DFT results

At the r²SCAN+D3(BJ) level, a sheet of IrNiSe4 (C2/m) (1 layer) shows a density of states within about 0.2 eV of the Fermi energy of 0.511 states/eV per atom.
According to r²SCAN+SOC, the (110) surface of Mg4IrCu (P4/mmm) (9.1 Å film) has a density of states within about 0.2 eV of the Fermi energy of 0.455 states/eV per atom.